Simulation summary

Ba₃Ir₄In₄ in No. 217, 193Ir Mössbauer parameters
functional: DFT (r2SCAN)
iridium isomer shift referenced to metallic iridium: -0.21 mm/s

La₇IrPt₄ in No. 8, 193Ir Mössbauer parameters
functional: DFT (r2SCAN)
iridium isomer shift referenced to metallic iridium: 3.72 mm/s

Ca₂IrZn in No. 160, 193Ir Mössbauer parameters
functional: r2SCAN+rVV10
iridium isomer shift referenced to metallic iridium: 1.51 mm/s

CaLaIr₂Zn in No. 44, 193Ir Mössbauer parameters
functional: DFT (r2SCAN)
iridium isomer shift referenced to metallic iridium: 1.51 mm/s

NiIrTeO6 in P-31c, 193Ir Mössbauer spectrum
functional: DFT (r2SCAN)
iridium isomer shift referenced to metallic iridium: -0.90 mm/s

ScIrAs in No. 189, 193Ir Mössbauer parameters
functional: DFT (r2SCAN)
iridium isomer shift referenced to metallic iridium: -0.63 mm/s

RbHgIrF₆ in No. 149, 193Ir Mössbauer parameters
functional: DFT (r2SCAN)
iridium isomer shift referenced to metallic iridium: -2.74 mm/s

Cr5Ir in Cmmm, 193Ir Mössbauer spectrum
functional: DFT (r2SCAN)
iridium isomer shift referenced to metallic iridium: 0.98 mm/s

WMnIr₂ in No. 139, 193Ir Mössbauer parameters
functional: DFT (r2SCAN)
iridium isomer shift referenced to metallic iridium: 0.85 mm/s

NiIrZn₂ in No. 123, 193Ir Mössbauer parameters
functional: DFT (r2SCAN)
iridium isomer shift referenced to metallic iridium: -0.91 mm/s

GdIr₂B₂ in No. 70, 193Ir Mössbauer parameters
functional: DFT (r2SCAN)
iridium isomer shift referenced to metallic iridium: 1.01 mm/s

Ni₄Rh₇Ir in No. 2, 193Ir Mössbauer parameters
functional: DFT (r2SCAN)
iridium isomer shift referenced to metallic iridium: 0.96 mm/s

SrIrIn₅ in No. 123, 193Ir Mössbauer parameters
functional: DFT (r2SCAN)
iridium isomer shift referenced to metallic iridium: -0.62 mm/s

IrPtGe in No. 216, 193Ir Mössbauer parameters
functional: DFT (r2SCAN)
iridium isomer shift referenced to metallic iridium: -1.19 mm/s
quadrupole splitting (QS) at the Ir site: 0.00 mm/s

Ca2IrCu3 in R-3m, 193Ir Mössbauer spectrum
functional: DFT (r2SCAN)
iridium isomer shift referenced to metallic iridium: 0.95 mm/s

Mg₂IrGe₂ in No. 127, 193Ir Mössbauer parameters
functional: DFT (r2SCAN)
iridium isomer shift referenced to metallic iridium: -0.29 mm/s